First-principles data

Crystal; Symmetry; System; Theory; Remark; Result
parallel bilayer of GaSe-type AlS on PtS2 sliding from AbC AbbA to AbC BccB stacking; -; stacking order: bottom → top, anions: uppercase, in-plane lattices: strained to match; optB86b-vdW; "not checked against measurements; this method probably binds layers somewhat too strongly"; "interlayer binding energy (in AbC AbbA stacking) 20.76 meV/Å²; sliding barrier (out of AbC AbbA stacking) 18.00 meV per unit cell; sliding barrier per area (out of AbC AbbA stacking) 1.646 meV/Å²; sliding barrier (out of AbC BccB stacking) 12.54 meV per unit cell"
a single Zr adatom on Cu(111); -; -; r²SCAN+rVV10; "this method missed its lab check on metal adatoms; functionals disagree on its spin"; adsorption energy from the free atom (negative if bound) -4.101 eV
one Pd adatom on adsorbate-free wurtzite ZnO(10-10); -; -; transition-state theory on r²SCAN+rVV10; this method missed its lab check on barriers; "rate per path of hopping in the easiest direction (25 °C) 8.9e+06 s⁻¹; rate per path of hopping in the easiest direction (100 °C) 1e+08 s⁻¹; rate per path of hopping in the easiest direction (250 °C) 1.6e+09 s⁻¹; rate per path of hopping in the easiest direction (400 °C) 7.6e+09 s⁻¹"
MoH2Cp2 adsorbed on Mo(321) precovered with 6.6 CO per nm²; -; 1.67 nm² cell; rev-vdW-DF2; "this method missed its lab check on clean surfaces; an adsorbate's ring lies on the surface, and has nearly left its metal; it may split as it lands"; change in adsorption energy from the clean surface (positive if weaker) 1.00 eV
non-crystalline Ga-Zn oxide of metal composition Ga:Zn = 5:1; -; "O atom (bonded to 3 Ga; 2.74 Å from the defect) at interstitial H (charge +1; as a hydroxyl; nearest metals Ga at 2.3 Å, Zn at 2.4 Å, Zn at 2.8 Å, Ga at 3.0 Å and Ga at 3.3 Å)"; LAK on r²SCAN geometries; "such values missed their lab check; a learned potential made the glass"; quadrupole coupling C_Q of ¹⁷O 4.64 MHz
N(SiH3)3 (TSA) adsorbed on clean nickel (111); -; undissociated, 1.20 molecules/nm²; vdW-DF2; at best metastable, as a reacted form is lower in r2SCAN+rVV10; shortest bond from adsorbate Si to surface Ni 2.35 Å
non-crystalline In-Ga oxide of metal composition In:Ga = 1:1; -; "O atom (bonded to 2 In and 1 Ga; 3.52 Å from the defect) at an O vacancy (charge +2; the missing O was bonded to 2 In and 1 Ga; nearest metals In at 2.3 Å, In at 2.4 Å, Ga at 3.3 Å, In at 3.4 Å and In at 3.6 Å)"; r2SCAN meta-GGA; "such values missed their lab check; a learned potential made the glass"; "quadrupole coupling C_Q of ¹⁷O 4.93 MHz; field-gradient asymmetry η 0.88"
Al- and F-doped o-Hf0.5Zr0.5O2 (Pca2₁), Al on 6.25% of cation sites and F on 3.12% of anion sites; -; zero stress, single Hf15Zr15Al2O62F2 SQS, single domain, axis 1 ∥ long axis, axis 3 ∥ P (fluorite reference); r²SCAN+rVV10; not checked against measurements; "elastic constant C11 339 GPa; elastic constant C22 390 GPa; elastic constant C33 388 GPa; elastic constant C23 131 GPa; elastic constant C13 98 GPa; elastic constant C12 130 GPa"
F⁻ attack on B(OH)2–OSi(OH)3 with B–O bond rupture in water (molecular model of borosilicate glass); -; associative attack at 1 molar etchant, with 2 more water molecules included explicitly; B3LYP-D4/C-PCM; this method missed its lab check; Gibbs energy rise at 25 °C (between the two points that set ωB97M-V's barrier) 70.7 kJ/mol
CoSi2; Fm-3m; Nb interstitial defect; optB86b-vdW on r²SCAN geometries; not checked against measurements; solution energy (against bulk Nb) 0.26 eV
ZB GaAs; -; C on the As site paired with Se on the As site, q = 0; r2SCAN meta-GGA; "such values missed their lab check; one k-point can split like atoms by about 0.3 eV"; "initial-state As 3d binding-energy shift from the perfect crystal (mean over 2 atoms 3.4 Å from the defect's centre) 0.00 eV; initial-state As 3d binding-energy shift from the perfect crystal (mean over 4 atoms 5.2 Å from the defect's centre) -0.11 eV; initial-state As 3d binding-energy shift from the perfect crystal (one atom 5.9 Å from the defect's centre) -0.11 eV"
paratellurite (TeO2); -; Ir on the Te site; r²SCAN with HSE06 band edges; "spin-orbit coupling matters here, and is left out; less sure for a partly filled d or f shell; the host's gap may be too narrow"; "transition level above valence band (+2/+1) 1.00 eV; transition level below conduction band (+2/+1) 3.16 eV; transition level above valence band (+1/0) 1.40 eV; transition level below conduction band (+1/0) 2.77 eV; transition level above valence band (0/-1) 1.88 eV; transition level below conduction band (0/-1) 2.29 eV"
zinc-blende BAs; -; Si on the B site paired with a B-site vacancy, most stable geometry for each charge state; HSE06 hybrid DFT; "the spin is unsure; not checked against measurements"; "lowest principal value of the elastic dipole (positive if it expands the crystal) (charge 0) 6.7 eV; middle principal value of the elastic dipole (positive if it expands the crystal) (charge 0) 7.5 eV; highest principal value of the elastic dipole (positive if it expands the crystal) (charge 0) 16.2 eV"
Ir(111) (clean surface); -; "surface Ir atom (bonded to 9 Ir, and to O of the adsorbate; level with the adsorbate-free surface's top heavy atom) beside intact adsorbed WOCl4, adsorbate coverage of 0.98 per nm²"; RPBE ΔSCF on r²SCAN+rVV10 geometries; "its lab check passed, but had no case like this; partly dissociated, with a bond stretched by over 18%; at best metastable, as a reacted form is lower"; "core-level Ir 4f7/2 binding energy (from the Fermi level, calibrated to one measured line) 60.72 eV; core-level Ir 4f7/2 binding-energy shift (relative to the substrate's own line) -0.08 eV"
Ti(0001) + 3.4 Br nm⁻² (terrace); -; etch step *TiBr2 + *Br → TiBr3(g) (the Ti is an adatom, and takes Br from the terrace), cell area 1.19 nm²; rev-vdW-DF2//r²SCAN+rVV10; "not checked against measurements; its electronic state is in doubt; r2SCAN+rVV10's magnetism here may be an artefact; the open-shell product is less sure"; "reaction energy (to the separated products) 5.36 eV; desorption energy of the gaseous product 5.28 eV"
Ta2N; P-31m; Bi on the N site, lowest-energy inequivalent site; PBEsol on r²SCAN geometries; not checked against measurements; solution energy (against bulk Bi and N2) 12.20 eV
hydroxylated m-HfO2(-111) with 2.3 terminal and 2.3 bridging OH per nm²; -; reaction O-H* + GeCl4 → O-GeCl3* + HCl (first ligand exchange), simulation cell of area 1.31 nm²; HSE06-D3(BJ)//r²SCAN+rVV10; not checked against measurements; "adsorption energy before reaction (negative if bound) -1.62 eV; reaction energy (from the separated reactants to the separated products, at the best site found) -1.01 eV"
Pca2₁ Hf0.5Zr0.5O2 with 6.25% Ho on cation sites, compensated by vacancies on 1.56% of O sites; -; unstressed, one Hf15Zr15Ho2O63 SQS, +P to −P along the lowest unconstrained path located, 32 f.u. switched; r²SCAN+rVV10; 4f levels left out; "volume per cation site (at the transition state) 33.81 Å³; computed band gap (at the transition state) 4.21 eV"
Cl grain boundary diffusion along the Σ9 (221)[1-10] symmetric tilt boundary in fcc Rh; -; -; RPBE; the same calculation in r2SCAN missed its lab check; segregation energy from its most stable site in bulk Rh (negative if bound) -1.11 eV
non-crystalline In-Zn oxide of metal composition In:Zn = 1:3; -; "O atom (neighbours Zn at 1.94 Å (which has 4 O), Zn at 1.96 Å (4 O), Zn at 2.01 Å (4 O), Zn at 2.01 Å (3 O); 2.4 Å from the defect) at an O vacancy (charge 0; the missing O was bonded to 2 In and 1 Zn; nearest metals Zn at 1.2 Å, In at 1.9 Å, In at 2.1 Å, Zn at 3.2 Å and Zn at 3.4 Å), broadened by 1 eV, energy scale aligned to the experimental peak of ZnO"; r²SCAN with a full core hole; "such values missed their lab check; a learned potential made the glass"; "onset of the O K-edge absorption (where the cross-section reaches 0.25 Mb) 531.99 eV; centroid of the O K-edge absorption (over 528 to 548 eV) 538.87 eV; peak energy of the O K-edge absorption (1st of 4 peaks) 534.5 eV; peak energy of the O K-edge absorption (2nd of 4 peaks) 537.6 eV; peak energy of the O K-edge absorption (3rd of 4 peaks) 543.5 eV; peak energy of the O K-edge absorption (4th of 4 peaks) 546.5 eV"
reaction OH* → H* + O* on Si-terminated HfSi(210) (axes b < c < a); -; -; harmonic transition-state theory on optB88-vdW//rev-vdW-DF2; the same calculation in rev-vdW-DF2 missed its lab check on barriers; "log10 of the forward rate constant in s⁻¹ (200 °C) 1.0; log10 of the forward rate constant in s⁻¹ (300 °C) 2.9; log10 of the forward rate constant in s⁻¹ (400 °C) 4.2; log10 of the backward rate constant in s⁻¹ (300 °C, per site at unit coverages) -2.9"
a single Pd adatom on Zr(0001); -; -; DFT (PBEsol); -; "distance to the nearest Zr atom (at the easiest hop's saddle) 2.61 Å; height above the clean surface's outermost atom (at the easiest hop's saddle) 1.89 Å; magnitude of its Hirshfeld spin moment (at the easiest hop's saddle) 0.00 μB"
F-covered SiO2(0001) (α-quartz, 9.7 F/nm²); -; etch step (*O)2SiF2 + HF(g) + NH3(g) → (*O)SiF3 + *OH + NH3(g) (HF breaking the Si-O back bond, with NH3 as the proton's relay), in-plane cell area of 1.44 nm²; HSE06-D3(BJ)//r²SCAN+rVV10; "r2SCAN+rVV10 missed its lab check on barriers; a barrierless path may exist; a higher saddle may lie on the way; the saddle covers only a later part of the step; the saddle covers only part of the step"; reverse barrier (from the adsorbed products) 0.12 eV
4H-SiC; P63mc; Ga on the Si site paired with vanadium on the Si site, 4H polytype, charge 0, on the Si site with 4 C at 1.89 to 1.90 Å and the Si site with 4 C at 1.88 to 1.89 Å, atom: C with 1 V at 1.87 Å, 2 Si at 1.87 Å and 1 Ga at 2.05 Å, 1.9 Å from the defect; r²SCAN ΔSCF; such values missed their lab check; "core-level C 1s binding-energy shift (relative to the same site in the perfect crystal) -0.25 eV; core-level C 1s binding-energy shift (relative to the mean over C's sites in the perfect crystal) -0.23 eV; initial-state part of the C 1s shift (relative to the same site in the perfect crystal) 0.12 eV; final-state (screening) part of the C 1s shift (relative to the same site in the perfect crystal) -0.37 eV"
amorphous Ga-Zn oxide (Ga:Zn = 1:2); -; Ga atom (bonded to 4 O at 1.81 to 1.87 Å), defect-free, quenched sample 3; HSE06 on r²SCAN geometries; "such values missed their lab check; a learned potential made the glass"; quadrupole coupling C_Q of ⁷¹Ga -15.2 MHz
gaseous AlF3(PMe3); -; name: trifluoro(trimethylphosphine)aluminium; G0W0@ωB97X-D3(BJ)//ωB97X-D3(BJ); not checked against measurements; "binding energy of occupied level 2 (counted from the highest, with levels of like energy grouped) 13.5 eV; binding energy of occupied level 3 (counted from the highest, with levels of like energy grouped) 13.5 eV; binding energy of occupied level 4 (counted from the highest, with levels of like energy grouped) 13.6 eV; binding energy of occupied level 5 (counted from the highest, with levels of like energy grouped) 14.2 eV; binding energy of occupied level 6 (counted from the highest, with levels of like energy grouped) 14.5 eV; binding energy of occupied level 7 (counted from the highest, with levels of like energy grouped) 14.9 eV"
SiH4 surface species on the mixed Co–Si termination of CoSi(100) with cyclopentadienyl (Cp) preadsorbed at an areal density of 1.9 nm⁻²; -; A = 1.56 nm²; rev-vdW-DF2; this method missed its lab check on clean surfaces; adsorption energy (negative if bound) -1.15 eV
4-atom Co cluster on β-Si3N4(10-10) with 4.5 NH2 and 4.5 NH per nm²; -; unreacted with the surface; DFT (PBEsol); "the same calculation in r2SCAN+rVV10 missed its lab check; may include a change of the surface itself; an atom lies within the surface; the flat form isn't level"; energy of the heaped or upright form less the flat-lying form -0.04 eV
first saddle point on the reaction path for Ga–P bond rupture by H3PO4 in water-solvated Ga(OH)2(H2O)-PH2 (cluster model for GaP); -; "no further explicit waters, etchant at 1 mol/L, a path on which the metal first binds the new group; at this point: Ga-O forms and H transfer"; ωB97M-V/SMD//B3LYP-D4; -; "Ga-P Wiberg bond order (bond to the leaving group) 0.96; intrinsic atomic orbital charge on the central Ga 1.06 e; intrinsic atomic orbital charge on the leaving P -0.20 e; Ga-O Wiberg bond order (forming bond) 0.31"
gas-phase abstraction Sn(N(CH3)2)4 + CH3 → Sn(CH3NCH2)(N(CH3)2)3 + CH4; -; -; transition-state theory with Eckart tunneling on r²SCAN-D4//ωB97X-D3(BJ); -; "log10 of the rate constant in cm³ molecule⁻¹ s⁻¹ (100 °C, high-pressure limit) -14.3; log10 of the rate constant in cm³ molecule⁻¹ s⁻¹ (200 °C, high-pressure limit) -14.0; log10 of the rate constant in cm³ molecule⁻¹ s⁻¹ (300 °C, high-pressure limit) -13.7; log10 of the rate constant in cm³ molecule⁻¹ s⁻¹ (400 °C, high-pressure limit) -13.5"
HfF4(100); -; ligand transfer F* + SiBr4 → Br* + SiFBr3, which hands Br to a top Hf atom (originally bonded to 6 F), 1.52 nm² cell; transition-state theory on RPBE//r²SCAN+rVV10; r2SCAN+rVV10 missed its lab check on barriers; "log10 of the rate of crossing the barrier in s⁻¹ (from the gas at 1 Torr, per free site, 150 °C) -23.4; log10 of the rate of crossing the barrier in s⁻¹ (from the gas at 1 Torr, per free site, 250 °C) -19.0; log10 of the rate of crossing the barrier in s⁻¹ (from the gas at 1 Torr, per free site, 350 °C) -16.0"
rhombohedral perovskite LaAlO3; -; Ti on the Al site, most stable geometry for each charge state; r2SCAN meta-GGA; "rough, as the host's stress is far from linear; not checked against measurements"; "pressure coefficient of the transition level's height above the valence band (+1/0) 18 meV/GPa; pressure coefficient of the transition level's depth below the conduction band (+1/0) -24 meV/GPa"